{"formula": "Mn on a Ni site at the Σ9 (221)[1-10] symmetric tilt grain boundary of CsCl-structured NiAl", "case": "substituting for Ni 2.7 Å from the boundary plane, one solute atom per 0.74 nm²", "xc": "r²SCAN", "remark": "not checked against measurements", "segregation energy from a substitutional site in bulk NiAl (negative if bound) [eV]": -0.17}